Computed values

We ran DD-r²SCANH on Sr2Sc2O5 [P4/mmm] (-1.5% biaxial strain in the (100) plane) and found that its calculated band gap is 4.57 eV.
We ran HSE06 on monoclinic ordered Ba0.5Sr1.5LaO3 [C2, No. 5] and found that its calculated band gap is 0.00 eV.
When C8H9NOS [P-1] is calculated with HSE06+D3, the calculated band gap is 4.59 eV.
When tetragonal PtCo2Ge2 [P4/mbm, No. 127] is calculated with GAM, the calculated band gap is 0.00 eV.
We ran PBEsol on TaMoCo4 [P-3m1] and found that its calculated band gap is 0.00 eV.
When tetragonal potassium tetrafluoroaurate [P4/mmm, No. 123] is calculated with HSE03, the calculated band gap is 0.00 eV.
We ran LDA on monoclinic Ga6PAs5 [Cm, No. 8] and found that its calculated band gap is 0.52 eV.
We ran r2SCAN on orthorhombic Ba2CdPBi [Cmc21, No. 36] (remark: doubtful: this method may have relaxed the cell to another structure than the given one) and found that its calculated band gap is 0.50 eV.
We ran B1WC on tetragonal Li2MgSiS4 [I-4, No. 82] and found that its calculated band gap is 4.47 eV.
We ran HSE06 on Fe3Sn [P63/mmc] (+1% uniaxial strain along [1-100]) and found that its calculated band gap is 0.00 eV.
When monoclinic PdHF6 [C2/m, No. 12] ((001) biaxial strain, ε = -0.75%) is calculated with PBEsol+DMFT, the calculated band gap is 0.00 eV.
When rhombohedral BaCuZn2 [R3m, No. 160] is calculated with rSCAN, the calculated band gap is 0.00 eV.